DFT results

sodium copper aluminum selenide NaCuAl$_{2}$Se$_{4}$ (space group I-42m) by DFT (r2SCAN) → ab-plane hole mass 1.8 m_0, c-axis hole effective mass 2.1 m_0
CoCr$_{2}$SeS$_{3}$ (space group Imm2) by DFT (r2SCAN) → hole effective mass along a 0.49 m_0, b-axis hole mass m$_{h}$,b 0.90 m_0, c-axis hole effective mass 1.0 m_0
francium nickel palladium fluoride FrNiPdF$_{5}$ (space group Imma) by r²SCAN+U → hole effective mass along a 0.54 m_0, c-axis hole effective mass 15 m_0, b-axis hole mass m$_{h}$,b 24 m_0
CsRb2CuO2 (space group I4/mmm) by r²SCAN+rVV10 → ab-plane hole mass 8.1 m_0, c-axis hole effective mass 3.0 m_0
manganese gallium bromide Mn$_{3}$Ga$_{2}$Br$_{8}$ (space group C2/m) by r²SCAN+U+rVV10 → hole eff. mass (19° from a) 1.2 m_0, b-axis hole mass m$_{h}$,b 2.1 m_0, effective hole mass along a direction tilted 19° from the normal to the a–b plane 2.6 m_0
C$_{12}$H$_{16}$CaN$_{12}$O$_{16}$Rb$_{2}$ (space group C2/m) by r²SCAN+rVV10 → hole eff. mass (7° from [101]) 12 m_0, b-axis hole mass m$_{h}$,b 36 m_0
rubidium potassium rhenium oxide Rb$_{3}$K$_{2}$ReO$_{6}$ (space group C2/m) by DFT (r2SCAN) → hole effective mass along [101] 4.9 m_0, hole effective mass along [10−1] 12 m_0, b-axis hole mass m$_{h}$,b 39 m_0
TeOF2 (space group P21) by DFT (r2SCAN) → b-axis hole mass m$_{h}$,b 2.0 m_0, hole eff. mass (36° from a) 4.0 m_0, effective hole mass along a direction tilted 36° from the normal to the a–b plane 7.0 m_0
barium aluminum neptunium oxide BaAlNpO$_{6}$ (space group P312) by DFT (r2SCAN) → ab-plane hole mass 4.7 m_0, c-axis hole effective mass 2.9 m_0
Ca$_{10}$(PO$_{4}$)$_{6}$S (space group P-3) by DFT (r2SCAN) → ab-plane hole mass 12 m_0
Li$_{2}$PbSiSeS$_{3}$ (space group Cm) by DFT (r2SCAN) → hole effective mass at 14 degrees from the crystallographic c direction 0.31 m_0, b-axis hole mass m$_{h}$,b 0.88 m_0, hole eff. mass (14° from bc-plane normal) 1.2 m_0
Ca$_{4}$BiSbO (space group I4mm) by r²SCAN+rVV10 → ab-plane hole mass 0.28 m_0, c-axis hole effective mass 0.84 m_0
Cs2Cu(SeO3)2 (space group C2/m) by DFT (r2SCAN) → b-axis hole mass m$_{h}$,b 1.3 m_0, c-axis hole effective mass 11 m_0
BaWTeO$_{5}$F$_{2}$ (space group P2$_{1}$/c) by DFT (r2SCAN) → hole effective mass at 12 degrees from the crystallographic c direction 1.4 m_0, b-axis hole mass m$_{h}$,b 2.8 m_0, hole eff. mass (12° from bc-plane normal) 7.8 m_0
C$_{6}$H$_{5}$BrN$_{2}$ (space group P2$_{1}$/c) by r²SCAN+rVV10 → hole eff. mass (2° from a) 1.6 m_0, b-axis hole mass m$_{h}$,b 32 m_0
SrCa7Mn5Ti3O22 (space group P1) by r²SCAN+U → m$_{h}$* (3° from b) 1.6 m_0, hole eff. mass (9° from [10−1]) 5.0 m_0, hole eff. mass (8° from [101]) 11 m_0
TlSn2Cl5 (space group I4/mcm) by r²SCAN+rVV10 → ab-plane hole mass 1.7 m_0, c-axis hole effective mass 2.3 m_0
Cu2ZnSiTe3S (space group Cm) by DFT (r2SCAN) → hole eff. mass (14° from bc-plane normal) 0.18 m_0, hole effective mass at 14 degrees from the crystallographic c direction 0.82 m_0, b-axis hole mass m$_{h}$,b 3.5 m_0
strontium cobalt oxide Sr$_{2}$Co$_{2}$O$_{5}$ (space group P4/mmm) by r²SCAN+U → ab-plane hole mass 3.2 m_0, c-axis hole effective mass 12 m_0
BiSbTeO$_{6}$ (space group P-31c) by DFT (r2SCAN) → ab-plane hole mass 1.6 m_0, c-axis hole effective mass 0.84 m_0
rubidium copper bromide Rb$_{2}$CuBr$_{3}$ (space group Pnma) by r²SCAN+rVV10 → b-axis hole mass m$_{h}$,b 2.5 m_0, c-axis hole effective mass 23 m_0, hole effective mass along a 36 m_0
bismuth tetratitanate (space group C2/c) by DFT (r2SCAN) → b-axis hole mass m$_{h}$,b 1.0 m_0, hole effective mass along [101] 2.1 m_0, hole eff. mass (3° from [10−1]) 36 m_0
Hg$_{2}$PBrCl (space group C2/m) by r²SCAN+rVV10 → hole eff. mass (14° from a) 0.60 m_0, b-axis hole mass m$_{h}$,b 1.1 m_0, effective hole mass along a direction tilted 14° from the normal to the a–b plane 1.6 m_0
RbBiGeO$_{4}$ (space group P2$_{1}$/m) by DFT (r2SCAN) → hole eff. mass (3° from a) 2.4 m_0, b-axis hole mass m$_{h}$,b 2.7 m_0, effective hole mass along a direction tilted 3° from the normal to the a–b plane 22 m_0
WO(SO$_{4}$)$_{2}$ (space group P2$_{1}$/c) by r²SCAN+rVV10 → hole effective mass perpendicular to the bc plane 19 m_0, b-axis hole mass m$_{h}$,b 21 m_0
K2LaP2S7 (space group P21/c) by r²SCAN+rVV10 → b-axis hole mass m$_{h}$,b 1.0 m_0, hole eff. mass (16° from [101]) 2.5 m_0, hole eff. mass (24° from a) 19 m_0
MoO(PO$_{4}$) (space group Cc) by r²SCAN+U → hole eff. mass (27° from a) 4.6 m_0, effective hole mass along a direction tilted 27° from the normal to the a–b plane 11 m_0, b-axis hole mass m$_{h}$,b 18 m_0
Rb$_{2}$Cu(H$_{2}$P$_{2}$O$_{7}$)$_{2}$·2H$_{2}$O (space group P-1) by DFT (r2SCAN) → hole eff. mass (9° from [011]) 30 m_0, hole eff. mass (12° from [01−1]) 39 m_0
CaLaFeO4 (space group C2221) by r²SCAN+U → hole effective mass along a 0.63 m_0, c-axis hole effective mass 0.65 m_0, b-axis hole mass m$_{h}$,b 28 m_0
tin molybdenum oxide Sn$_{2}$MoO$_{6}$ (space group P4$_{2}$/mnm) by r²SCAN+U → ab-plane hole mass 4.0 m_0, c-axis hole effective mass 39 m_0
CaYP$_{7}$O$_{20}$ (space group C2/c) by DFT (r2SCAN) → c-axis hole effective mass 12 m_0, b-axis hole mass m$_{h}$,b 37 m_0
FeZr2F11 (space group Ibam) by r²SCAN+U → b-axis hole mass m$_{h}$,b 6.2 m_0, hole effective mass along a 13 m_0, c-axis hole effective mass 36 m_0